Calculated properties

At the r²SCAN level, cubic LaCuO3 (initialized in the P4/mmm phase) shows an average DOS within approximately ±0.2 eV of the Fermi level of 0.220 states/eV per atom and a ΔE relative to R-3c of 16.77 meV atom⁻¹.
At the r²SCAN level, molybdenum nitride (MoN) (P63/mmc) shows an average DOS within approximately ±0.2 eV of the Fermi level of 0.364 states/eV per atom.
At the revTPSS level, intermetallic CoAg (P3m1) shows an average DOS within approximately ±0.2 eV of the Fermi level of 0.539 states/eV per atom, a mean Fermi velocity ⟨vF⟩ of 4.944 10⁵ m/s, a spin polarization P close to the Fermi level of -47.42 % and a max. atomic spin moment ms of 1.741 μ_B.
According to GGA-PBEsol, intermetallic Ag2Co3 (R-3m) has an average DOS within approximately ±0.2 eV of the Fermi level of 0.870 states/eV per atom, a spin polarization P close to the Fermi level of -66.28 % and a max. atomic spin moment ms of 1.726 μ_B.
According to vdW-DF-cx, SbGaSe2Te (Cm) ((100) in-plane biaxial strain of -1.5%, no out-of-plane cell relaxation) has an average DOS within approximately ±0.2 eV of the Fermi level of 0.317 states/eV per atom.
At the GGA-PBE level, TlAsGe2N4 (I-4) shows an average DOS within approximately ±0.2 eV of the Fermi level of 0.685 states/eV per atom.
According to GGA-PBEsol, In4Sb3As (P3m1) has an average DOS within approximately ±0.2 eV of the Fermi level of 0.040 states/eV per atom.
According to r²SCAN+rVV10, ZrSeTe (P-6m2) (remark: doubtful) has an average DOS within approximately ±0.2 eV of the Fermi level of 0.308 states/eV per atom.